DFT results

DFT-PBEsol gives 4H-zinc(II) sulfide (+4.5% shear strain between [1-100] and [11-20]) a lowest optical phonon frequency at Γ (imaginary shown as negative) of 54.00 cm^-1, an orientationally averaged electronic relative permittivity ε_r,∞ of 6.078 and an orientationally averaged refractive index in the long-wavelength limit of 2.465. In the lab, unstrained ZnS (phase not stated) shows an electronic permittivity of 5.2. In the lab, unstrained ZnS (zincblende, F-43m) shows a refractive index of 2.3.
DFT-PBEsol predicts that InAl5As4Bi2 (P3m1) has a lowest optical phonon frequency at Γ (imaginary shown as negative) of 12.75 cm^-1.
PET-OMat-S (machine-learned potential) gives trigonal YCa₂S₃ (P-3m1, No. 164) (+3% uniaxial strain along [0001]) a lowest optical phonon frequency at Γ (imaginary shown as negative) of 109.3 cm^-1.
DFT (r2SCAN) gives monoclinic AuKCsP (P2₁/m, No. 11) (at 4 GPa) a lowest optical phonon frequency at Γ (imaginary shown as negative) of 44.90 cm^-1.
hybrid DFT (HSE06) gives K2CaZrS4 (P2/m) a lowest optical phonon frequency at Γ (imaginary shown as negative) of 71.10 cm^-1.
DFT-PBEsol gives tetragonal ordered Mg₀.₅Cd₀.₅Te (P-4m2, No. 115) (-1.5% biaxial strain in the (001) plane) a lowest optical phonon frequency at Γ (imaginary shown as negative) of 41.18 cm^-1, an isotropic average of the lattice thermal conductivity tensor at 300 K of 4.795 W m⁻¹ K⁻¹, a κ_L (⊥ c, 300 K) of 4.825 W m⁻¹ K⁻¹, a κ_L along the c axis at 300 K of 4.733 W m⁻¹ K⁻¹ and an isotropic average of the lattice thermal conductivity tensor at 300 K in the absence of isotopic disorder of 4.883 W m⁻¹ K⁻¹.
DFT-PBEsol gives trigonal Zn₂CaS₂Te (P3m1, No. 156) a lowest optical phonon frequency at Γ (imaginary shown as negative) of 37.69 cm^-1.
PET-MAD-S 1.6 (machine-learned potential) gives tetragonal AgAuScY (P4mm, No. 99) a lowest optical phonon frequency at Γ (imaginary shown as negative) of 70.78 cm^-1.
rVV10 predicts that monoclinic MoWSnS₆ (Cm, No. 8) has a lowest optical phonon frequency at Γ (imaginary shown as negative) of 37.98 cm^-1.
DFT-PBEsol gives orthorhombic platinum monoboride (PtB) (Cmcm, No. 63) a lowest optical phonon frequency at Γ (imaginary shown as negative) of -98.19 cm^-1.
DFT (r2SCAN) gives rhombohedral ZrSc₂CaO₆ (R-3, No. 148) a lowest optical phonon frequency at Γ (imaginary shown as negative) of 138.8 cm^-1, an orientationally averaged electronic relative permittivity ε_r,∞ of 3.686, an orientationally averaged refractive index in the long-wavelength limit of 1.920 and a birefringence n_∥ − n_⊥ relative to the optic axis of -0.289.
PET-OMAD-S (machine-learned potential) gives ZrVInC (P-3m1) a lowest optical phonon frequency at Γ (imaginary shown as negative) of 64.11 cm^-1.
DFT (r2SCAN) gives tetragonal CoYP₂ (I-4m2, No. 119) a lowest optical phonon frequency at Γ (imaginary shown as negative) of 166.3 cm^-1.
PET-MAD-S 1.6 (machine-learned potential) predicts that tetragonal Cu₂Mg₂Ba (I4/mmm, No. 139) has a lowest optical phonon frequency at Γ (imaginary shown as negative) of 90.74 cm^-1.
PET-MAD-S 1.6 (machine-learned potential) predicts that orthorhombic PtNa₂Se₂ (Cmc2₁, No. 36) has a lowest optical phonon frequency at Γ (imaginary shown as negative) of 20.66 cm^-1.
DFT-PBEsol gives Cu2GeS3 (Imm2) (-1.2% uniaxial strain along [001]) a lowest optical phonon frequency at Γ (imaginary shown as negative) of 67.23 cm^-1.
SevenNet-l3i5 (machine-learned potential) gives cubic PbCo₂Sc (Fm-3m, No. 225) a lowest optical phonon frequency at Γ (imaginary shown as negative) of 97.50 cm^-1.
DFT-PBEsol gives cubic Tl₂Mg₆N (Fm-3m, No. 225) a lowest optical phonon frequency at Γ (imaginary shown as negative) of 62.55 cm^-1.
MACE-MPA-0 (machine-learned potential) predicts that triclinic ordered In₀.₅Ga₀.₅AsO₄ (P-1, No. 2) (on the lattice of InGaSb2O8) has a lowest optical phonon frequency at Γ (imaginary shown as negative) of 66.22 cm^-1.
DFT (r2SCAN) gives kesterite-type CZGS (+1.5% biaxial strain in the (110) plane) a lowest optical phonon frequency at Γ (imaginary shown as negative) of 79.07 cm^-1.
DFT (r2SCAN) gives MgInBr2Cl (P4/mmm) (+2% uniaxial strain along [110]) a lowest optical phonon frequency at Γ (imaginary shown as negative) of -32.24 cm^-1.
MACE-MPA-0 (machine-learned potential) predicts that tetragonal MnAuCaSi₂ (I-4m2, No. 119) has a lowest optical phonon frequency at Γ (imaginary shown as negative) of 99.60 cm^-1.
DFT (r2SCAN) gives rhombohedral ScCsTe₂ (R-3m, No. 166) a lowest optical phonon frequency at Γ (imaginary shown as negative) of 53.68 cm^-1, an isotropic average of the lattice thermal conductivity tensor at 300 K of 2.039 W m⁻¹ K⁻¹, a κ_L (⊥ c, 300 K) of 2.238 W m⁻¹ K⁻¹, a κ_L along the c axis at 300 K of 1.640 W m⁻¹ K⁻¹ and an isotropic average of the lattice thermal conductivity tensor at 300 K in the absence of isotopic disorder of 2.054 W m⁻¹ K⁻¹.
hybrid DFT (HSE06) gives γ′-trinickel aluminide (Pm-3m, No. 221) (+1% uniaxial strain along [001]) a lowest optical phonon frequency at Γ (imaginary shown as negative) of 212.6 cm^-1.